Computed values

Task: estimate the ωB97M-V//ωB97X-D3(BJ) result for the gas-phase dissociation SiCl3(NH2)⁺ → SiCl3 + NH2⁺ (remark: not checked against measurements).
Answer: 0 K dissociation energy 5.81 eV

Task: estimate the ωB97M-V//ωB97X-D3(BJ) result for the unimolecular decomposition of the free CrO2Br cation to O + CrOBr⁺ (remark: not checked against measurements; unsure, as CCSD(T) disagrees; the double hybrid and the other functionals disagree; a ground state's spin is unsure).
Answer: 0 K dissociation energy 2.75 eV

Task: estimate the ωB97M-V//ωB97X-D3(BJ) result for the gas-phase dissociation MoHCl2⁺ → MoHCl + Cl⁺ (remark: not checked against measurements).
Answer: 0 K dissociation energy 8.08 eV

Task: estimate the ωB97M-V//ωB97X-D3(BJ) result for the gas-phase dissociation Ta(vinyl)Cl4⁺ (rearranged) → Ta(vinyl)Cl3⁺ + Cl (remark: not checked against measurements).
Answer: 0 K dissociation energy 1.74 eV

Task: estimate the ωB97M-V//ωB97X-D3(BJ) result for the gas-phase dissociation Co(CO)(NO)(SMe2)⁺ → Co(CO)(SMe2) + NO⁺ (remark: not checked against measurements; far from the other functionals; spin-contaminated).
Answer: 0 K dissociation energy 4.57 eV

Task: estimate the ωB97M-V//ωB97X-D3(BJ) result for gas-phase fragmentation of the BCl3(PH3)⁻ anion to BCl2(PH3)⁻ and atomic chlorine (remark: not checked against measurements).
Answer: 0 K dissociation energy 4.09 eV

Task: estimate the ωB97M-V//ωB97X-D3(BJ) result for the gas-phase dissociation MoCp2F⁺ → MoCp2 + F⁺ (remark: not checked against measurements).
Answer: 0 K dissociation energy 15.82 eV

Q: What does ωB97M-V//ωB97X-D3(BJ) give for gas-phase fragmentation of the VO(OH)⁻ anion to V(OH)⁻ and atomic oxygen (remark: not checked against measurements)?
A: The 0 K dissociation energy is 6.77 eV.

Task: estimate the ωB97M-V//ωB97X-D3(BJ) result for the gas-phase dissociation Sn(O)Me2⁻ → Sn(O)Me + CH3⁻ (remark: not checked against measurements).
Answer: 0 K dissociation energy 3.49 eV

Q: What does ωB97M-V//ωB97X-D3(BJ) give for the gas-phase dissociation RhCp(C4H6)⁻ → Rh(C4H6) + Cp⁻ (ligand: butadiene) (remark: not checked against measurements; the ion is at best metastable)?
A: The 0 K dissociation energy is 2.26 eV.

Task: estimate the ωB97M-V//ωB97X-D3(BJ) result for the gas-phase dissociation PH2Br⁺ → PHBr + H⁺ (remark: not checked against measurements).
Answer: 0 K dissociation energy 7.19 eV

Q: What does ωB97M-V//ωB97X-D3(BJ) give for the gas-phase dissociation TaF3Cl⁻ → TaF3⁻ + Cl (remark: not checked against measurements)?
A: The 0 K dissociation energy is 5.39 eV.

Task: estimate the ωB97M-V//ωB97X-D3(BJ) result for the breakup of free SnH(OH)2⁺ into the OH⁺ fragment ion and its neutral partner SnH(OH) (remark: not checked against measurements).
Answer: 0 K dissociation energy 7.69 eV

Task: estimate the ωB97M-V//ωB97X-D3(BJ) result for the gas-phase dissociation ZnCl(OSiH3)⁻ → ZnCl⁻ + SiH3O (remark: not checked against measurements).
Answer: 0 K dissociation energy 3.22 eV

Q: What does ωB97M-V//ωB97X-D3(BJ) give for the gas-phase dissociation HfCl2(OiPr)⁻ → HfCl2⁻ + OiPr (remark: not checked against measurements)?
A: The 0 K dissociation energy is 4.87 eV.

Task: estimate the ωB97M-V//ωB97X-D3(BJ) result for the gas-phase dissociation tBuOH⁺ → CH3C(CH2)(CH3)OH⁺ (rearranged) + H (parent molecule: tert-butanol) (remark: not checked against measurements).
Answer: 0 K dissociation energy 0.49 eV

Q: What does ωB97M-V//ωB97X-D3(BJ) give for the unimolecular decomposition of the free CF3CHFCF3 cation to F + CF3CHFCF2⁺ (parent molecule: 1,1,1,2,3,3,3-heptafluoropropane) (remark: not checked against measurements)?
A: The 0 K dissociation energy is 1.68 eV.

Q: What does ωB97M-V//ωB97X-D3(BJ) give for the gas-phase dissociation Hf(NMe2)3(NEtMe)⁺ → Hf(NMe2)2(NEtMe)⁺ + NMe2 (remark: not checked against measurements)?
A: The 0 K dissociation energy is 2.46 eV.

Task: estimate the ωB97M-V//ωB97X-D3(BJ) result for the gas-phase dissociation SnH2Et⁺ → SnH2⁺ (as loosely held pieces) + C2H5 (remark: not checked against measurements).
Answer: 0 K dissociation energy 2.29 eV

Task: estimate the ωB97M-V//ωB97X-D3(BJ) result for the gas-phase dissociation BCl2(StBu)⁻ → BCl(StBu)⁻ + Cl (remark: not checked against measurements).
Answer: 0 K dissociation energy 4.11 eV

Task: estimate the ωB97M-V//ωB97X-D3(BJ) result for the gas-phase dissociation SiH(OSiH3)⁻ → Si(OSiH3)⁻ + H (remark: not checked against measurements).
Answer: 0 K dissociation energy 3.12 eV

Q: What does ωB97M-V//ωB97X-D3(BJ) give for gas-phase fragmentation of the BFI2⁻ anion to BFI⁻ and atomic iodine (remark: not checked against measurements)?
A: The 0 K dissociation energy is 2.07 eV.

Task: estimate the ωB97M-V//ωB97X-D3(BJ) result for gas-phase fragmentation of the GeBr4⁻ anion to GeBr3⁻ and atomic bromine (remark: not checked against measurements).
Answer: 0 K dissociation energy 1.37 eV

Q: What does ωB97M-V//ωB97X-D3(BJ) give for the gas-phase dissociation AlH(NMe2)2⁺ → AlH(NMe2)⁺ + NMe2 (remark: not checked against measurements)?
A: The 0 K dissociation energy is 2.79 eV.

Task: estimate the ωB97M-V//ωB97X-D3(BJ) result for the breakup of free InH2(PH3)⁺ into the PH3⁺ fragment ion and its neutral partner InH2 (remark: not checked against measurements).
Answer: 0 K dissociation energy 4.33 eV

Q: What does ωB97M-V//ωB97X-D3(BJ) give for the gas-phase dissociation Mo(NtBu)(OH)⁻ → Mo(NtBu)⁻ + OH (remark: not checked against measurements)?
A: The 0 K dissociation energy is 5.20 eV.

Task: estimate the ωB97M-V//ωB97X-D3(BJ) result for the gas-phase dissociation TiCp(OMe)⁺ → Ti(OMe) + Cp⁺ (remark: not checked against measurements; a ground state's spin is unsure).
Answer: 0 K dissociation energy 6.94 eV

Task: estimate the ωB97M-V//ωB97X-D3(BJ) result for the gas-phase dissociation NEtMe⁻ → NEt⁻ + CH3 (parent molecule: ethylmethylaminyl radical) (remark: not checked against measurements).
Answer: 0 K dissociation energy 3.49 eV

Task: estimate the ωB97M-V//ωB97X-D3(BJ) result for the gas-phase dissociation cyclopentanone⁺ → C5H7O⁺ (SMILES O=C1[CH]CCC1) (rearranged) + H (remark: not checked against measurements).
Answer: 0 K dissociation energy 2.20 eV

Q: What does ωB97M-V//ωB97X-D3(BJ) give for the gas-phase dissociation As(tBu)Cl2⁻ → As(tBu)Cl⁻ + Cl (remark: not checked against measurements)?
A: The 0 K dissociation energy is 3.23 eV.

Q: What does ωB97M-V//ωB97X-D3(BJ) give for gas-phase fragmentation of the RuO2I2⁻ anion to RuO2I⁻ and atomic iodine (remark: not checked against measurements; unsure, as CCSD(T) disagrees)?
A: The 0 K dissociation energy is 1.27 eV.

Q: What does ωB97M-V//ωB97X-D3(BJ) give for the breakup of free IrCl3(NH2)⁺ into the NH2⁺ fragment ion and its neutral partner IrCl3 (remark: not checked against measurements)?
A: The 0 K dissociation energy is 4.58 eV.